DFT results

compound, system, functional, remark, result
gaseous arsenic trichloride (AsCl3), "As atom (bonded to 3 Cl), gas phase, single molecule", all-electron r2SCAN ΔSCF on r2SCAN+rVV10 geometries, "its lab check passed, but lacked some of these elements", "As 3d5/2 XPS peak shift in binding energy, referenced to As with 3 bonded H neighbours in AsH3 vapour 2.42 eV"
"fluorinated monoclinic HfO2(-111), with 18.3 F per nm²", "As atom (bonded to 3 H, and to Hf of the surface) of intact adsorbed AsH3, coverage 0.76 per nm²", r2SCAN ΔSCF on r2SCAN+rVV10 geometries, "not checked against measurements; the surface is metastable, as it has a lower form; a bond of the surface opens", "As 3d5/2 XPS peak shift in binding energy, referenced to As with 3 bonded H neighbours in AsH3 vapour 0.24 eV; initial-state contribution to the arsenic 3d5/2 chemical shift from arsenic with 3 bonded hydrogen neighbours in AsH3 vapour 1.72 eV; final-state component ΔE_final of the As 3d5/2 shift from As bonded to 3 H in AsH3 gas -1.48 eV"